We ran AM05 on Ni<sub>Cu</sub><sup>×</sup> in tetragonal Ru<sub>2</sub>Ni<sub>3</sub>CuAl<sub>6</sub> in P4mm (48-atom supercell) and found that its density of states within about 0.4 eV of the Fermi level is 0.455 states/eV per atom.
We ran AM05 on Au substituting for Ir in ZrTaIr2 in P4/mmm (1 in 16) and found that its density of states within about 0.4 eV of the Fermi level is 0.751 states/eV per atom.
When Br<sub>N</sub> in WC-type molybdenum mononitride in P-6m2 (doped with 5.56% bromine) is calculated with BEEF-vdW, the density of states within about 0.4 eV of the Fermi level is 0.585 states/eV per atom.
When Ca2AgSi3 in Fmmm is calculated with DFT (PBEsol), the density of states within about 0.4 eV of the Fermi level is 0.246 states/eV per atom.
We ran MS-PBEl on orthorhombic distrontium cuprate (Sr<sub>2</sub>CuO<sub>3</sub>) in Immm and found that its density of states within about 0.4 eV of the Fermi level is 0.123 states/eV per atom.
When rhombohedral ordered Ba<sub>0.5</sub>Ca<sub>0.5</sub> in R-3m is calculated with DFT (PBEsol), the density of states within about 0.4 eV of the Fermi level is 1.464 states/eV per atom.
We ran r2SCAN+SOC on trigonal Ag<sub>3</sub>CuAl<sub>2</sub> in P3m1 and found that its density of states within about 0.4 eV of the Fermi level is 0.279 states/eV per atom.
We ran HSE06 hybrid DFT on cubic Ra<sub>2</sub>CaPtO<sub>6</sub> in Fm-3m and found that its density of states within about 0.4 eV of the Fermi level is 0.614 states/eV per atom.